Simulation summary

Compound, Symmetry, Case, Functional, Remark, Minimum stable charge [e]
HfO2, Pca21, vacancy of Hf next to interstitial H, HSE06 hybrid DFT, v_Hf–H_i(-5) may not be converged; shallow levels aren't counted, -5